* the transition state of the gas-phase ligand exchange Sn(CH3)4 + Si(CH3)3(N(CH3)2) → Sn(N(CH3)2)(CH3)3 + Si(CH3)4, singlet path: ωB97X-D3(BJ) length of the Sn-C bond being cleaved 2.60 Å, Sn–C Mayer BO (bond being broken) 0.38, length of the Si-N bond being cleaved 1.89 Å, Si–N Mayer BO (bond being broken) 0.67, bond-forming Sn···N distance 2.18 Å, forming-bond Sn-N Mayer BO 0.49